First-principles data

r²SCAN predicts that monoclinic Na₄Ag₂Mn₃O₆ (C2/c) has a largest spin moment on one atom of 4.370 μB.
Experimentally, unstrained CoAl2O4 (spinel, Fd-3m) has an ordered moment of 1.9 μB (for Co, collinear, along [001]). GGA-PBEsol predicts that cubic CoAl₂O₄ (Fd3̄m) (+3.6% (001) biaxial strain, out-of-plane dimension fixed) has a largest spin moment on one atom of 2.363 μB, an energy relative to the unstrained cell of 31.72 meV/atom and a mean in-plane stress, positive in tension of 13.86 GPa.
PBE+U predicts that triclinic InFeMo₂O₈ (P1) has a largest spin moment on one atom of 3.750 μB.
GGA-PBEsol gives VSe (Cmcm) a largest spin moment on one atom of 1.999 μB.